{"compound": "ilmenite-type ZnTiO3", "space_group": "R-3", "system": "+1% uniaxial strain along [0001], other dimensions held", "method": "LDA", "electron effective mass [m_0]": 2.91}
{"compound": "cubic Cs2CuSbCl6", "method": "HSE06", "formation energy [eV per atom]": -1.35}
{"compound": "In4NAs3", "space_group": "#25", "method": "r²SCAN", "atomic volume [Å3/atom]": 24.7}
{"compound": "MnNi2Ga3", "space_group": "P4/mmm", "system": "on the lattice of MnNi2Al3", "method": "MACE-MPA-0 (machine-learned potential)", "G_VRH [GPa]": 40.31, "E_VRH [GPa]": 111.2, "elastic stiffness constant C11 [GPa]": 198.7, "elastic stiffness constant C12 [GPa]": 127.4, "elastic stiffness constant C13 [GPa]": 149.7, "elastic stiffness constant C33 [GPa]": 150.4}